Calculated properties

O4ScY (Cm, no. 8), point defect N_{O}, 2a site at (0.78, 0, 0.66)
functional: r²SCAN with HSE06 band edges
unpaired electrons (charge +1): 2
unpaired electrons (charge 0): 1
unpaired electrons (charge -1): 0.00

BaCF2O3Zn (P63/m, no. 176), point defect K_{Ba}
functional: r²SCAN with HSE06 band edges
remark: further charges may be stable
unpaired electrons (charge 0): 1
unpaired electrons (charge -1): 0.00